Simulation summary

We ran optB88-vdW//rev-vdW-DF2 on decomposition of surface-bound cyclo[C(CH(CH3)2)CH2CH2CH(CH3)CHCH] to adsorbed cyclo[C(CH(CH3)2)CH2CH2C(CH3)CHCH] and adsorbed H over Ru(10-15) (remark: the same calculation in rev-vdW-DF2 missed its lab check) and found that its transition-state energy relative to the adsorbed reactant is 0.32 eV.
When the reaction Al(C2H5)2(dmap)* → Al(C2H5)2* + dmap* on Al/Ni-terminated NiAl(110) (dmap: 1-dimethylamino-2-propoxide) is calculated with rev-vdW-DF2 (remark: this method missed its lab check), the transition-state energy relative to the adsorbed reactant is 0.81 eV and the transition-state energy relative to the gas-phase reactant is -0.90 eV.
When the reaction MoO(OH)I2* → MoO2I2* + H* on Mo(321) is calculated with rev-vdW-DF2 (remark: this method missed its lab check; a bond is so stretched that an adsorbate may be little more than its pieces; the barrier may be far too high, as the path may not begin at the reactant's lowest pose), the transition-state energy relative to the adsorbed reactant is 0.80 eV.
We ran optB88-vdW//rev-vdW-DF2 on the reaction SiOCH(CH3)2* → CH3CH(CH3)O* + Si* on Si-terminated C54-TiSi2(111) (remark: the same calculation in rev-vdW-DF2 missed its lab check) and found that its transition-state energy relative to the adsorbed reactant is 0.85 eV.
We ran optB88-vdW//rev-vdW-DF2 on the dissociation of adsorbed Si2H6 to adsorbed SiH3SiH2 and H on Ir(111) with 3.1 preadsorbed acetylacetonate ligands per nm² (1.61 nm² cell, acac: acetylacetonate) (remark: the same calculation in rev-vdW-DF2 missed its lab check on clean surfaces' barriers; it may split as it lands; the layer has a lower arrangement that the search missed; the barrier may be too high, as the path starts above the reactants' lowest state; the layer rearranges into a higher form than its reference, and a lower one may exist; the search may have missed a lower arrangement of the layer; the saddle is mainly another motion than the bond's breaking) and found that its transition-state energy relative to the adsorbed reactant is 0.67 eV.
When PFO(ads) → PF(ads) + O(ads) on the Rh(111) surface is calculated with RPBE//rev-vdW-DF2, the transition-state energy relative to the adsorbed reactant is 1.44 eV.